Calculated properties

Calculations on a Ga$_\text{i}$ center in 4H-carborundum (at the global minimum of its migration energy profile) with DFT-HSE06 (remark: a rival form or path lies close; not checked against measurements) yield a lowest principal value of the force dipole tensor at defect charge q = +3, Fermi level at the top of the valence band (positive when it dilates the crystal) of 9.5 eV, a middle principal elastic dipole moment at charge +3, Fermi level at VBM (sign convention: positive expands the crystal) of 21.7 eV and a P$_{max}$(q = +3, E$_F$ = E$_{VBM}$), largest eigenvalue of the elastic dipole tensor (positive = expansion) of 22.8 eV.

With DFT-HSE06, we obtain for P on N's site next to P on N's site in wurtzite GaN (P63mc) (in its lowest form at each charge) (remark: not checked against measurements) an algebraically smallest eigenvalue of P$_{ij}$, the elastic dipole tensor, in the 0 charge state (positive if the crystal expands) of 34.0 eV, an intermediate principal elastic dipole component, charge 0 (sign convention: positive = expansive) of 35.2 eV and a P$_1$ in the 0 charge state (elastic dipole principal values ordered P$_1$ ≥ P$_2$ ≥ P$_3$, positive for dilatation of the crystal) of 37.8 eV.